amorphous In-Ga-Zn oxide (In:Ga:Zn = 2:1:3), Zn atom (bonded to 4 O; 3.80 Å from the defect) at interstitial H (charge -1; as a hydroxyl; nearest metals Zn at 2.2 Å, In at 2.4 Å, In at 2.6 Å, Zn at 2.7 Å and Zn at 2.8 Å) / r²SCAN (remark: not checked against measurements; a learned potential made the glass; it may ionize in a larger cell; metals trap two of the electrons, and in HSE06 such forms are almost never as stable as charge +1; without the cell's charged background, about 0.2 eV higher per unit of positive charge; with the core hole its sign may differ) / initial-state ΔBE(Zn 1s) vs. the Zn mean in the defect-free film -0.05 eV / change in the atom's initial-state Zn 1s binding energy on introducing the defect 0.01 eV
ScAl7N8 [Cm], vanadium (V, which isn't a vacancy) on Al's site, an ordered alloy, on the 2a site with 4 N neighbours at a mean 1.91 Å, with the pure elements as reservoirs / r2SCAN with HSE06 band edges (remark: not checked against measurements) / defect formation energy E^f for a mid-gap Fermi level 1.67 eV / favored charge state for the Fermi level at the gap center 1 e